Simulation summary

When volume diffusion of tungsten in its own lattice is calculated with RPBE (remark: the same calculation in r2SCAN missed its lab check), the vacancy formation energy of W is 3.18 eV and the energy of formation of a W self-interstitial is 10.24 eV.